Calculated properties

Ag2PdLiZr8 in I4/mmm by DFT (r2SCAN) => lowest zone-center optical phonon frequency (negative if imaginary) 35.52 cm⁻¹
NaKRbAs in P63mc, using the RbKNaSb cell parameters by DFT (PBEsol) => lowest zone-center optical phonon frequency (negative if imaginary) 41.37 cm⁻¹
alpha-Bi2Te3, ε_[11-20] = +1.5%, uniaxial by rVV10 => lowest zone-center optical phonon frequency (negative if imaginary) 37.81 cm⁻¹
Cs2PbZn2Te4 in C2/m by DFT (r2SCAN) => lowest zone-center optical phonon frequency (negative if imaginary) 36.11 cm⁻¹
Pb2Sb2O4BrCl in Amm2, ε_[001] = +1.6%, uniaxial by DFT (r2SCAN) => lowest zone-center optical phonon frequency (negative if imaginary) 56.02 cm⁻¹, average electronic part of the relative permittivity 5.297, orientationally averaged refractive index in the long-wavelength limit 2.301
La2SbO2 in I4/mmm by SevenNet-l3i5 (machine-learned potential) => lowest zone-center optical phonon frequency (negative if imaginary) 68.55 cm⁻¹
GaAl2As3 in R3 by GFN1-xTB (tight binding) => lowest zone-center optical phonon frequency (negative if imaginary) 42.74 cm⁻¹
CdAgRbTe2 in I-4m2 by DFT (r2SCAN) => lowest zone-center optical phonon frequency (negative if imaginary) 29.44 cm⁻¹
ThNF in R-3m, +1.5% biaxial strain parallel to (0001) by hybrid DFT (HSE06) => lowest zone-center optical phonon frequency (negative if imaginary) 98.41 cm⁻¹
pyrite-type SiN2, ε_[110] = +1.5%, uniaxial by DFT (PBEsol) => lowest zone-center optical phonon frequency (negative if imaginary) 395.6 cm⁻¹, average electronic part of the relative permittivity 5.623, orientationally averaged refractive index in the long-wavelength limit 2.371
InSrClBr2 in P21/m, -1.2% biaxial strain parallel to (001) by DFT (r2SCAN) => lowest zone-center optical phonon frequency (negative if imaginary) 28.41 cm⁻¹, average electronic part of the relative permittivity 3.579, orientationally averaged refractive index in the long-wavelength limit 1.892
CuAgGeS2Te in Cm, +3% biaxial strain in the (010) plane by DFT (PBEsol) => lowest zone-center optical phonon frequency (negative if imaginary) 43.28 cm⁻¹
WAlN3 in P21/m by DFT (PBEsol) => lowest zone-center optical phonon frequency (negative if imaginary) 74.67 cm⁻¹, average electronic part of the relative permittivity 7.104, orientationally averaged refractive index in the long-wavelength limit 2.665
AlAu2 in C2/m by DFT (PBEsol) => lowest zone-center optical phonon frequency (negative if imaginary) 56.32 cm⁻¹
AlKSeTe in I212121, ε_[010] = +3.6%, uniaxial by DFT (PBEsol) => lowest zone-center optical phonon frequency (negative if imaginary) 39.44 cm⁻¹, average electronic part of the relative permittivity 5.321, orientationally averaged refractive index in the long-wavelength limit 2.307
Hf2Ba3O7 in I4/mmm by hybrid DFT (HSE06) => lowest zone-center optical phonon frequency (negative if imaginary) 63.99 cm⁻¹